We ran HSE06 on triclinic Nb₉Te₁₆Se₂ (space group P1) (pair in the close arrangement) (remark: doubtful: it includes the strain energy of another functional's geometry) and found that its pair binding energy (negative = bound) is -0.079 eV.

When monoclinic Mg₄Ag₄Zn₇Ga (space group C2) (far configuration) is calculated with PBEsol (remark: doubtful: the cell, or its vacuum, may be too small for this result), the pair binding energy (negative = bound) is 0.015 eV.

We ran MACE-MPA-0 (machine-learned potential) on Ga13Pb2As12Sb3 (space group Cm) (far pair) and found that its pair binding energy (negative = bound) is -0.051 eV.

We ran r2SCAN on Au2SiSb5Se6 (space group P1) (middle pair) (remark: doubtful: it includes the strain energy of another functional's geometry) and found that its pair binding energy (negative = bound) is 0.118 eV.

We ran r2SCAN+D3(BJ)-ATM+SOC on InGa7AsP7 (space group Pmm2) (close pair) (remark: doubtful: it includes the strain energy of another functional's geometry) and found that its pair binding energy (negative = bound) is -0.001 eV.

When triclinic Li₆Nb₂PO₆ (space group P1) (pair in the middle configuration) is calculated with BEEF-vdW (remark: doubtful: it includes the strain energy of another functional's geometry), the pair binding energy (negative = bound) is -0.362 eV.

We ran r2SCAN on orthorhombic BaNb₆ZnO₉ (space group I2₁2₁2₁) (far configuration) (remark: doubtful) and found that its pair binding energy (negative = bound) is 0.165 eV.

When triclinic Rb₂I₂Cl₁₁F (space group P1) (pair in the middle configuration) is calculated with PBEsol (remark: doubtful: the cells may differ in a second way, such as a distortion that only some of them made, so their differences needn't come from the stated change), the pair binding energy (negative = bound) is -0.032 eV.

When triclinic Mg₂Cu₄Si₂S₂SbTe₅ (space group P1) (pair in the close arrangement) is calculated with r2SCAN (remark: doubtful), the pair binding energy (negative = bound) is -0.311 eV.

We ran r2SCAN on monoclinic YMg₇C₈N₁₆ (space group C2/m) (pair in the middle configuration) (remark: doubtful) and found that its pair binding energy (negative = bound) is -2.037 eV.

When CdIn7Se8 (space group P-6m2) (close pair) is calculated with r2SCAN+D4 (remark: doubtful), the pair binding energy (negative = bound) is -0.615 eV.

We ran PET-OMAD-S (machine-learned potential) on Ge2Si13As (space group P1) (far pair) and found that its pair binding energy (negative = bound) is 0.271 eV.

We ran r2SCAN on monoclinic Sn₂Bi₁₀Se₉O₁₂ (space group Cm) (far configuration) (remark: doubtful: the cells may differ in a second way, such as a distortion that only some of them made, so their differences needn't come from the stated change) and found that its pair binding energy (negative = bound) is -0.441 eV.

We ran SevenNet-l3i5 (machine-learned potential) on Ge3Ga2Si31 (space group Fmm2) (middle pair) and found that its pair binding energy (negative = bound) is 0.072 eV.

We ran CHGNet 0.3.0 (machine-learned potential) on trigonal Pt₆NbAl₈ (space group P3̄1m) (far configuration) and found that its pair binding energy (negative = bound) is -0.023 eV.

When monoclinic Ga₈BiSe₇ (space group C2/m) (pair in the close arrangement) is calculated with LDA (remark: doubtful: it includes the strain energy of another functional's geometry), the pair binding energy (negative = bound) is -0.370 eV.

We ran PET-OMAD-S (machine-learned potential) on trigonal NaTi₇Al₄N₄ (space group P3̄m1) (pair in the middle configuration) and found that its pair binding energy (negative = bound) is 0.341 eV.

We ran r2SCAN+D3(BJ)-ATM+SOC on trigonal Ta₆GeSe₁₁ (space group P3) (far configuration) (remark: doubtful: it includes the strain energy of another functional's geometry) and found that its pair binding energy (negative = bound) is 0.187 eV.

We ran r2SCAN+SOC on orthorhombic LaMo₁₁Ir₄ (space group Immm) (pair in the close arrangement) (remark: doubtful: it includes the strain energy of another functional's geometry) and found that its pair binding energy (negative = bound) is -0.750 eV.

When As14Au2Te19 (space group P1) (close pair) is calculated with MS1 (remark: doubtful: it includes the strain energy of another functional's geometry), the pair binding energy (negative = bound) is -0.810 eV.

We ran HSE06 on BeAl6P2As5 (space group C2) (middle pair) (remark: doubtful: it includes the strain energy of another functional's geometry) and found that its pair binding energy (negative = bound) is -0.176 eV.

When orthorhombic Ti₄Nb₄Mo₇Pb (space group Imma) (far configuration) is calculated with r2SCAN+SOC (remark: doubtful: it includes the strain energy of another functional's geometry), the pair binding energy (negative = bound) is 0.500 eV.

When In2B25P27 (space group R3m) (far pair) is calculated with vdW-DF3-opt2 (remark: doubtful: it includes the strain energy of another functional's geometry), the pair binding energy (negative = bound) is -0.952 eV.

We ran r2SCAN on monoclinic In₆Al₅GeP₁₀Sb₂ (space group Cm) (far configuration) (remark: doubtful: the reference from which the result counts may be unsound) and found that its pair binding energy (negative = bound) is 0.179 eV.

We ran PET-OMat-S (machine-learned potential) on monoclinic Hf₂Sn₂Ge₄SO₁₅ (space group Cm) (pair in the middle configuration) and found that its pair binding energy (negative = bound) is -0.216 eV.

When monoclinic LaW₈C₉ (space group Cc) (pair in the middle configuration) is calculated with HISS (remark: doubtful: it includes the strain energy of another functional's geometry), the pair binding energy (negative = bound) is -1.383 eV.

When Hf10MoGe5 (space group Pm) (middle pair) is calculated with HSE06 (remark: doubtful: it includes the strain energy of another functional's geometry), the pair binding energy (negative = bound) is 0.324 eV.

When monoclinic BGe₅N₈ (space group Cc) (pair in the middle configuration) is calculated with PBEsol (remark: doubtful: the cell, or its vacuum, may be too small for this result), the pair binding energy (negative = bound) is -0.703 eV.

We ran HSE06 on triclinic K₃Ag₃Os₃I₂Cl₁₆ (space group P1) (pair in the close arrangement) (remark: doubtful: it includes the strain energy of another functional's geometry) and found that its pair binding energy (negative = bound) is -0.058 eV.

When orthorhombic AlZn₅SeTe₅ (space group Aem2) (pair in the middle configuration) is calculated with PET-MAD-S 1.6+D3(BJ) (machine-learned potential), the pair binding energy (negative = bound) is 0.842 eV.

When tetragonal Hf₇NbRh₂Zn₂ (space group I4/mmm) (far configuration) is calculated with PET-OMAD-S (machine-learned potential), the pair binding energy (negative = bound) is -0.011 eV.

When monoclinic Ca₃Ta₃WN₇Cl (space group Cm) (pair in the close arrangement) is calculated with r2SCAN+SOC (remark: doubtful: it includes the strain energy of another functional's geometry), the pair binding energy (negative = bound) is -3.797 eV.